Computed values

1. Ca6HfO8(210) surface [Fm-3m, No. 225], top layer HfO2 (out of Ca2HfO2), then O, from the bulk band edges: r2SCAN CBM depth below vacuum 0.75 eV
2. Ca5Se4S(001) surface [Immm, No. 71], top layer half a layer of CaSe, then CaSe and CaS, from the bulk band edges: HSE06 CBM depth below vacuum 2.28 eV
3. C4H14Br4N2Pb [P-1], (-111) surface, ending in Br over HBr, 4 H, H2Br, H, C, HBr, N and C2NH3, from the bulk band edges: HSE06 CBM depth below vacuum 3.07 eV
4. AgCdGaTe3(010) surface [Cm, No. 8], top layer AgCdGaTe3, then AgCdGaTe3, from the bulk band edges: r2SCAN+rVV10 CBM depth below vacuum 4.60 eV
5. ZnMoO4 [P2/c], (010) surface, ending in 2 O over Zn, from the bulk band edges: HSE06 CBM depth below vacuum 4.48 eV
6. RbCdZrF7 [Cmcm], (010) surface, ending in half a plane of Rb over F, from the bulk band edges: HSE06 CBM depth below vacuum 0.86 eV
7. Ag3P11(20-1) surface [Cm, No. 8], top layer 2 P, then P and Ag, from the bulk band edges: r2SCAN CBM depth below vacuum 4.11 eV
8. MgPdO3 [R3c], (10-11) surface, ending in O over Mg, O and Pd, from the bulk band edges: r2SCAN CBM depth below vacuum 5.24 eV